{"compound": "Ag3PSe4", "space_group": "P-43m", "method": "SevenNet-l3i5 (machine-learned potential)", "G_VRH [GPa]": 9.49, "Young's modulus (Voigt–Reuss–Hill average) [GPa]": 26.41, "elastic tensor component C11 [GPa]": 50.33, "elastic tensor component C12 [GPa]": 35.30, "elastic tensor component C44 [GPa]": 11.10, "Poisson's ratio (Voigt–Reuss–Hill average)": 0.391}
{"compound": "Ge2Sn4Se5Te", "space_group": "P3m1, #156", "system": "-1% biaxial strain parallel to (11-20)", "method": "r2SCAN", "remark": "without LO-TO splitting", "highest-frequency Γ mode without LO–TO splitting [cm^-1]": 181}
{"compound": "HfVSe2Te2", "space_group": "P-6m2, #187", "method": "rVV10", "magnetic moment [μB per atom]": 0.19}
{"compound": "Y2In2S", "space_group": "R-3m", "method": "SevenNet-l3i5 (machine-learned potential)", "remark": "without LO-TO splitting", "highest-frequency Γ mode without LO–TO splitting [cm^-1]": 273}
{"compound": "CaAg3B", "space_group": "P-6m2", "method": "HSE06", "remark": "doubtful: it includes the strain energy of another functional's geometry", "formation enthalpy [eV atom⁻¹]": 0.36}
{"compound": "AuAg2Zn", "space_group": "I-4m2", "system": "on the lattice of AuCu2Zn", "method": "HSE06", "calculated VBM–CBM gap [eV]": 0.00}
{"compound": "Na2Ga2OSe3", "space_group": "C2, #5", "system": "uniaxial strain ∥ [010]: +1%, transverse dimensions constant", "method": "HSE06", "calculated lowest direct bandgap [eV]": 2.982}
{"compound": "Li2MgBr3Cl", "space_group": "Amm2, #38", "method": "PBEsol", "effective mass of electrons [m₀]": 0.34}
{"compound": "Mo2S3Se", "space_group": "Imm2", "method": "r2SCAN", "mass density [g/cm^3]": 5.326, "⟨d_NN⟩ [angstrom]": 2.427, "a-axis lattice constant [angstrom]": 6.757, "b [angstrom]": 6.937, "unit cell dimension c [angstrom]": 9.766, "mean bond length between the Mo site and its 6 nearest neighbours [angstrom]": 2.472}
{"compound": "RuPdP", "space_group": "P4/nmm, #129", "method": "PBEsol+DMFT", "largest local d moment surviving at long times in the paramagnet [Bohr magnetons]": 0.107, "max. instantaneous d moment [Bohr magnetons]": 1.441, "mass enhancement m*/m": 1.124}
{"compound": "SrMgCu2Si2", "space_group": "P-3m1, #164", "method": "PET-OMat-S (machine-learned potential)", "remark": "without LO-TO splitting", "highest-frequency Γ mode without LO–TO splitting [cm^-1]": 291}
{"compound": "B4P3N", "space_group": "Imm2, #44", "system": "+1% biaxial strain parallel to (010)", "method": "r²SCAN+rVV10", "average volume per atom [A^3/atom]": 15.0}
{"compound": "anti-NiAs-type niobium nitride", "system": "uniaxial [0001] strain of -1.6%", "method": "HSE06", "remark": "without LO-TO splitting", "highest-frequency Γ mode without LO–TO splitting [cm^-1]": 710}
{"compound": "RhNi3Zn4", "space_group": "P4/mmm, #123", "method": "HSE06", "elastic tensor component C33 [GPa]": 228.5, "elastic tensor component C44 [GPa]": 112.0, "Poisson's ratio (Voigt–Reuss–Hill average)": 0.295, "polycrystalline longitudinal sound velocity [km s⁻¹]": 5.357, "v_t (polycrystal) [km s⁻¹]": 2.889, "θ_D from elastic constants [K]": 416.6}
{"compound": "MoCo2", "space_group": "Immm, #71", "system": "+3% biaxial strain parallel to (001)", "method": "PBEsol", "magnetic moment [μB per atom]": 0.42}
{"compound": "WRu4Al3", "space_group": "Pmmm, #47", "method": "r2SCAN", "ρ(300 K) [micro-ohm cm]": 17.0}